Computed values

Y2Ir2Ga in Immm, (101) surface by r2SCAN → surface energy per unit area 1.48 J/m²
Sr₂AuO₂Br(0001) surface in R3̄m by r²SCAN+rVV10 (remark: may be polar) → surface energy per unit area 1.55 J/m²